Calculated properties

formula & symmetry & method & result \\
\hline
Ba$_{2}$PdPtCu$_{6}$ & R$\bar{3}$m, rhombohedral & DFT-r2SCAN & Cu 3d electron count per atom (filled states) 9.8; centre of gravity of the occupied Cu 3d states with respect to the Fermi energy -2.46 eV \\
Y$_{2}$PtSi$_{3}$ & Imm2, orthorhombic & DFT-r2SCAN & ratio of absorption cross-section to particle volume for a small sphere suspended in water at wavelengths of 400 to 700 nm 15 μm²/μm³; ratio of absorption cross-section to particle volume for a small sphere suspended in water at wavelengths of 700 to 1350 nm 6.1 μm²/μm³ \\